DFT results

AuNaTe in No. 194; DFT (LDA); computed band gap 0.0 eV